[HSE06] tetragonal HfNb5Ta4 (P4/mmm), (101) slab, thickness t = 9.7 Å (remark: doubtful: it includes the strain energy of another functional's geometry): E_surf = 2.4 J/m^2
[PBEsol] MgScZr (I4mm), (100) surface, 8.0 Å film: E_surf = 1.5 J/m^2
[PBEsol] tetragonal Al4Ir2NiPt (P4mm), (110) slab, thickness t = 6.2 Å: E_surf = 1.9 J/m^2
[HSE06] trigonal CN3Zr4 (P-3m1), (11-20) slab, thickness t = 4.8 Å (remark: doubtful: it includes the strain energy of another functional's geometry): E_surf = 2.8 J/m^2
[r2SCAN] trigonal In4NP3 (P3m1), (11-20) slab, thickness t = 4.0 Å: E_surf = 0.5 J/m^2
[PET-OMAD-S (machine-learned potential)] monoclinic CuIn2Sn2 (C2/c), (110) slab, thickness t = 11.2 Å: E_surf = 0.5 J/m^2
[r2SCAN] rhombohedral CdS4Zn3 (R3m), (11-20) slab, thickness t = 9.6 Å: E_surf = 0.4 J/m^2
[r2SCAN] monoclinic AgInTe3Zn (Cm), (010) slab, thickness t = 6.7 Å: E_surf = 0.3 J/m^2
[EAM (force field)] tetragonal Mo3W2 (I4/mmm), (110) slab, thickness t = 4.4 Å: E_surf = 2.3 J/m^2
[HSE06] monoclinic Al3Ga2Mg2 (C2/m), (001) slab, thickness t = 13.3 Å (remark: doubtful: it includes the strain energy of another functional's geometry): E_surf = 0.8 J/m^2
[N12] hexagonal Bi2In6Ni (P-62m), (10-10) slab, thickness t = 13.8 Å (remark: doubtful: it includes the strain energy of another functional's geometry): E_surf = 0.4 J/m^2
[PBEsol] tetragonal AsSU (P4/nmm), (100) slab, thickness t = 9.5 Å: E_surf = 1.3 J/m^2
[SCAN+rVV10] SrGeN2 (P21/c), (001) surface, 10.5 Å film (remark: doubtful: it includes the strain energy of another functional's geometry): E_surf = 1.4 J/m^2
[HSE06] Ba2AuP (R-3m), (11-20) surface, 9.3 Å film: E_surf = 0.5 J/m^2
[HSE06] trigonal Al2In2N3P (P3m1), (11-20) slab, thickness t = 6.8 Å (remark: doubtful: it includes the strain energy of another functional's geometry): E_surf = 0.4 J/m^2
[PBEsol] orthorhombic B4NiZr (Cmmm), (110) slab, thickness t = 11.2 Å: E_surf = 3.4 J/m^2
[PET-MAD-S 1.6 (machine-learned potential)] orthorhombic Au3LaSr (Cmcm), (010) slab, thickness t = 14.3 Å: E_surf = 0.8 J/m^2
[BEEF-vdW] tetragonal Al4HfIr5 (P4/mmm), (110) slab, thickness t = 4.2 Å (remark: doubtful: it includes the strain energy of another functional's geometry): E_surf = 2.2 J/m^2
[optB88-vdW] tetragonal As2CuPd7 (I4/mmm), (100) slab, thickness t = 5.9 Å (remark: doubtful: it includes the strain energy of another functional's geometry): E_surf = 1.3 J/m^2
[MACE-MPA-0 (machine-learned potential)] Y2Rh2Zn (C2/c), (010) surface, 5.3 Å film: E_surf = 1.1 J/m^2
[BEEF-vdW] Sr2HgAsSb (Cmc21), (010) surface, 16.7 Å film (remark: doubtful: it includes the strain energy of another functional's geometry): E_surf = 0.7 J/m^2
[MACE-MPA-0 (machine-learned potential)] tetragonal AgBa2 (I4/mmm), (101) slab, thickness t = 11.7 Å: E_surf = 0.3 J/m^2
[LDA+U] CoI2O6 (P21), (001) surface, 9.3 Å film (remark: doubtful: it includes the strain energy of another functional's geometry): E_surf = 1.0 J/m^2
[MEAM (force field)] monoclinic Fe3Mn2Ni2 (C2/m), (100) slab, thickness t = 9.9 Å (remark: not the ground state): E_surf = 1.9 J/m^2
[PBEsol] cubic Ba2CaO6Se (Fm-3m), (110) slab, thickness t = 5.8 Å: E_surf = 1.2 J/m^2
[PBEsol+U] NiV2O6 (Amm2), (010) surface, 10.7 Å film (remark: doubtful: it includes the strain energy of another functional's geometry): E_surf = 0.6 J/m^2
[PET-MAD-S 1.6 (machine-learned potential)] rhombohedral AlBa2Zn (R3m), (11-20) slab, thickness t = 4.5 Å: E_surf = 0.5 J/m^2
[MS0] tetragonal AsClNbO5Rb (P4/nmm), (100) slab, thickness t = 13.4 Å (remark: doubtful: it includes the strain energy of another functional's geometry): E_surf = 0.4 J/m^2
[PBEsol] tetragonal CaPZr (P4/nmm), (001) slab, thickness t = 7.7 Å: E_surf = 0.5 J/m^2
[HISS] trigonal HKNaP (P3m1), (11-20) slab, thickness t = 12.4 Å (remark: doubtful: it includes the strain energy of another functional's geometry): E_surf = 0.4 J/m^2
[r2SCAN] hexagonal AlCuMg2 (P63/mmc), (0001) slab, thickness t = 12.6 Å: E_surf = 0.8 J/m^2
[MACE-MPA-0 (machine-learned potential)] tetragonal Ni6SeSnTe (I4mm), (100) slab, thickness t = 5.6 Å (remark: doubtful: the cells may differ in a second way, such as a distortion that only some of them made, so their differences needn't come from the stated change): E_surf = 1.0 J/m^2